Calculated properties

Pd<sub>6</sub>Sn<sub>2</sub>Si [P-62m] by r²SCAN => G 47.4 GPa, tensile modulus 129 GPa
Cs<sub>3</sub>W<sub>2</sub>Br<sub>9</sub> [R3m] by r2SCAN+rVV10 => formation energy -1.18 eV per atom